DFT results

At the r2SCAN level, the (112) surface plane of HfTa6TeO20 (P-4m2) shows an ionization energy of 7.00 eV.

According to r2SCAN, Ba16ScGa7Nb8O48 (Fm-3m) has a magnetic moment of 0.00 μB per atom.

At the r2SCAN+rVV10 level, Ba2SnO2S2 (I4/mmm) shows a density of 5.60 g/cm³, an energy above competing phases of 17 meV/atom and a cohesive energy of 5.06 eV/atom.

According to r2SCAN, Be2ZrO4 (Pba2) has a density of 4.73 g/cm³ and an energy above competing phases of 166 meV/atom.

At the r2SCAN level, Rh6VO4(PO4)5 (Imm2) shows a volume of 12.5 Å³ per atom.

According to r2SCAN+rVV10, CaSn3Te4 (R3m) has a magnetic moment of 0.00 μB per atom.

According to an optimally tuned hybrid (PBE-based), wurtzite SiC has a calculated excess of the least direct gap over the band gap, by the optimally tuned hybrid of 1.88 eV, a tuned share of exact exchange at short range of 25.0 % and a spread of the Wannier function that it's tuned on of 1.97 Å².

According to rev-vdW-DF2, Hg3S2O7 (P2/c) (spin polarisation off) has a density of 6.35 g/cm³.

According to derived from displacements and Berry phases for the dielectric response (r2SCAN), CaMgMn2O4 (Pmn21) has a mean frequency of the polar vibrations of 375 cm⁻¹.

At the HSE06 with spin-orbit coupling where it matters, at 300 K level, Hf3OS5 (P21/m) (carriers: electrons) shows a density-of-states mass of the electrons in HSE06 of 1.90 mₑ.

At the HSE06 level, ordered In0.2Al0.8As (C2221) shows a calculated least direct gap of 2.13 eV.

At the r2SCAN level, Li2MgNbO2F3 (Imm2) shows a density of 4.13 g/cm³, an energy above competing phases of 32 meV/atom and a cohesive energy of 5.29 eV/atom.

According to HSE06, MgZr4N6 (C2/m) has a volume of 12.8 Å³ per atom.

At the a learned potential, harmonic, on a structure that the potential relaxed and DFT didn't level, NaMg5CdInO8 (Immm) shows a lowest optical phonon at Γ (negative if imaginary) by a learned potential of 128 cm⁻¹, a highest phonon at Γ without the LO shift by a learned potential of 621 cm⁻¹, a lowest phonon among the waves that double the cell (negative if imaginary) by a learned potential of 105 cm⁻¹, a most imaginary phonon (negative, or 0 if there is none) by a learned potential of 0 cm⁻¹, a top of the phonon spectrum by a learned potential of 700 cm⁻¹ and a mean phonon frequency by a learned potential of 343 cm⁻¹.

According to r2SCAN+U, Cr2TiV2O10 (Pc) has a free path beyond which half of the heat is carried at 300 K by the Boltzmann equation in r2SCAN+U of 51.3 nm and a share of the heat-carrying phonons' scattering that is by four-phonon collisions at 300 K by the Boltzmann equation in r2SCAN+U of 4.9 %.

According to HSE06, AgCuF5 (C2/c) has a calculated band gap of 2.11 eV.

At the HSE06 level, cinnabar (HgS) (P3221) shows a calculated band gap of 2.21 eV. Measurements on it find a band gap of 2.1 eV (cinnabar (alpha), direct).

According to r2SCAN+rVV10, NaMgP7 (P213) has a density of 2.26 g/cm³, an energy above competing phases of 48 meV/atom and a cohesive energy of 3.42 eV/atom.

According to r2SCAN+rVV10, CoNiGa2 (Fm-3m) has a largest atomic moment of 1.16 μB, a magnetisation of 0.34 T, a size of the spin polarisation at Fermi level of 24 % and a lead of parallel spins over the best other order of 38 meV per magnetic atom.

At the r2SCAN level, the (101) surface plane of Ta2Nb6B (Cmcm) shows a surface energy of 2.43 J/m².

At the HSE06 level, zinc-blende SnC shows a calculated least direct gap of 1.64 eV, a calculated band gap with spin-orbit coupling of 1.62 eV, a density of 6.83 g/cm³ and an energy above competing phases of 804 meV/atom.

According to r2SCAN, the (100) surface of Ga2Ti2O7 (I4/m) (remark: may be polar) has a surface energy of 1.04 J/m².

According to r2SCAN, OsO3 (Pm-3m) has a density of 7.63 g/cm³, an energy above competing phases of 7 meV/atom, a cohesive energy of 5.21 eV/atom and a states at Fermi level of 0.37 per eV per atom.

According to perturbation theory (r2SCAN), Cu2SiTe3 (Cmc21) (temperature: 600, bands: hse06, carriers: holes, doping: 19) has an electronic permittivity, as AMSET was given it of 12.5.

At the r2SCAN level, TiIr2Zn (Fm-3m) shows a bulk modulus of 250 GPa.

According to HSE06, CdO (Fm-3m) has a formation energy of -1.03 eV per atom. As measured, CdO (Fm-3m) has a formation enthalpy of -258.2 kJ/mol (monteponite).

According to anisotropic Eliashberg theory in r2SCAN, Co3BeSi4 (R-3m) has a superconducting temperature by anisotropic Eliashberg theory in r2SCAN of 0.6 K.

According to isotropic Eliashberg theory in r2SCAN, SiB4P3 (P-43m) (spin-orbit: if heavy) has a superconducting temperature by isotropic Eliashberg theory in r2SCAN, with any correction for spin-orbit coupling of 5.9 K.

According to HSE06, Al4Rh2O9 (C2/m) has a calculated least direct gap of 3.62 eV, a calculated band gap with spin-orbit coupling of 3.62 eV, a density of 5.02 g/cm³ and an energy above competing phases of 64 meV/atom.

At the r2SCAN+rVV10 level, the (011) surface of Sc2BiTe (Pbcm) shows a work function of 3.60 eV.

According to r2SCAN, Zn5Ga6O14 (P-1) has a calculated least direct gap of 2.47 eV.

At the a fit to the RPA's screening (on r2SCAN's bands) level, Zn8(NH2)8ClF7 (P1) shows an inverse range of the screening of 1.26 Å⁻¹.